crystal & symmetry & method & ΔH$_f$ [eV per atom] \\
\hline
Na$_2$MgNpS$_4$ & P2/m & r²SCAN & -1.71 \\
CsK$_2$BiI$_6$ & R3 & r2SCAN+rVV10 & -1.20 \\
C$_9$H$_7$N$_3$O & C2/c & r2SCAN+rVV10 & -0.05 \\
Sc$_3$Zr$_3$CuTe$_2$ & P$\bar{6}$2m & r²SCAN & -0.61 \\
K$_2$GeTe$_3$O$_{12}$ & R$\bar{3}$m & r²SCAN & -1.42 \\
TlSr$_3$RhO$_6$ & R$\bar{3}$c & r²SCAN & -2.16 \\
Cs3ReF8 & P63mc & r²SCAN & -2.80 \\
RbZnScF$_6$ & Imma & r²SCAN & -3.44 \\
V3W & Fm-3m & r²SCAN & -0.05 \\
cesium cadmium triiodide (CsCdI$_3$) & C2/m & r2SCAN+rVV10 & -1.14 \\
CsIF$_8$ & P4/nmm & r²SCAN & -1.81 \\
La2RhPtZn4 & Amm2 & r²SCAN & -0.68 \\
KBe$_2$B$_2$O$_4$(BO$_3$) & Pmn2$_1$ & r²SCAN & -2.69 \\
Mg$_2$Fe$_{12}$P$_7$ & Pm & r²SCAN & -0.36 \\
C$_{10}$H$_{15}$ClN$_4$OSZn & P$\bar{1}$ & r2SCAN+rVV10 & -0.19 \\
ScCuZn$_2$ & Fm$\bar{3}$m & r²SCAN & -0.28 \\
AgCuBr$_2$ & Cm & r2SCAN+rVV10 & -0.32 \\
Ba2Mg5Ag3 & Ibam & r²SCAN & -0.13 \\
Na$_3$Ti$_2$O$_2$(PO$_4$)$_2$F & Fmm2 & r²SCAN & -2.82 \\
AgFeO$_3$ & R$\bar{3}$ & r2SCAN+U & -0.81 \\
Zr$_2$NbSi$_2$ & P4/mbm & r²SCAN & -0.91 \\
Y$_2$Mg & P4/mmm & r²SCAN & -0.06 \\
Ba$_2$BN$_2$Cl & I4$_1$32 & r²SCAN & -1.67 \\
TiI2Cl & Amm2 & r2SCAN+U+rVV10 & -1.22 \\